{"formula": "ordered AlP0.5Sb0.5", "sg": "R3m, no. 160", "case": "uniaxial strain ∥ [0001]: +2.25%", "xc": "optB88-vdW", "elastic strain energy [meV per atom]": 4.546, "longitudinal stress in uniaxial tension (+) or compression (−) [GPa]": 2.581}
{"formula": "InGaB2N4", "sg": "I-42m, no. 121", "case": "-0.8% (110) biaxial strain", "xc": "r²SCAN", "elastic strain energy [meV per atom]": 2.267, "average of the two in-plane principal stresses (tension taken as positive) [GPa]": -4.590}
{"formula": "delafossite YCuO2", "sg": "R-3m, no. 166", "case": "+2% biaxial strain parallel to (11-20), zero out-of-plane strain", "xc": "r²SCAN", "elastic strain energy [meV per atom]": 12.14, "average of the two in-plane principal stresses (tension taken as positive) [GPa]": 6.081}
{"formula": "silica", "sg": "I-42d, no. 122", "case": "uniaxial strain ∥ [110]: +3%", "xc": "r2SCAN+D3(BJ)", "elastic strain energy [meV per atom]": 2.056, "longitudinal stress in uniaxial tension (+) or compression (−) [GPa]": 1.517}
{"formula": "CdSbP", "sg": "C2", "case": "+1.5% uniaxial strain along [100], other dimensions held", "xc": "MACE-MPA-0 (machine-learned potential)", "elastic strain energy [meV per atom]": 0.977, "longitudinal stress in uniaxial tension (+) or compression (−) [GPa]": 0.742}
{"formula": "cobalt phosphosulfide", "sg": "Pmn21, no. 31", "case": "uniaxially strained by +2% along [100], zero transverse strain", "xc": "PET-OMat-S (machine-learned potential)", "elastic strain energy [meV per atom]": 3.985, "longitudinal stress in uniaxial tension (+) or compression (−) [GPa]": 4.639}
{"formula": "AlSiTe", "sg": "R-3m", "case": "+4.5% shear strain between [1-100] and [0001]", "xc": "r2SCAN+rVV10", "elastic strain energy [meV per atom]": 2.328, "shear component of the stress tensor [GPa]": 0.638}
{"formula": "ZrSiC2", "sg": "P63mc, no. 186", "case": "-0.75% (0001) biaxial strain", "xc": "PET-OMat-S (machine-learned potential)", "elastic strain energy [meV per atom]": 1.411, "average of the two in-plane principal stresses (tension taken as positive) [GPa]": -2.218}
{"formula": "RbKAu2SeS", "sg": "Amm2, no. 38", "case": "+1% biaxial strain parallel to (001), zero out-of-plane strain", "xc": "r²SCAN", "elastic strain energy [meV per atom]": 0.668, "average of the two in-plane principal stresses (tension taken as positive) [GPa]": 0.340}
{"formula": "L12 TiRh3", "case": "uniaxial strain ∥ [111]: -3%", "xc": "PET-MAD-S 1.6 (machine-learned potential)", "elastic strain energy [meV per atom]": 16.60, "longitudinal stress in uniaxial tension (+) or compression (−) [GPa]": -12.79}
{"formula": "Mg4Si3GeN8", "sg": "P1, no. 1", "case": "uniaxial strain ∥ [010]: -1.2%", "xc": "PBEsol", "elastic strain energy [meV per atom]": 1.104, "longitudinal stress in uniaxial tension (+) or compression (−) [GPa]": -2.672}
{"formula": "B3 beryllium selenide", "case": "+1.12% shear deformation between [001] and [110]", "xc": "PBEsol", "elastic strain energy [meV per atom]": 0.452, "shear component of the stress tensor [GPa]": 0.752}